G0W0 from HSE06 predicts that MoBO3 (R-3c) (start: HSE06) has a band gap by G0W0 from HSE06 of 4.02 eV, a least direct gap within one spin by G0W0 from HSE06 of 4.19 eV, a splitting of the conduction edge between the spins by G0W0 from HSE06 of 0.00 eV and a splitting of the valence edge between the spins by G0W0 from HSE06 of 0.00 eV.
r²SCAN+U gives Cs2VO3 (Cmcm) an energy of formation of -2.21 eV/atom.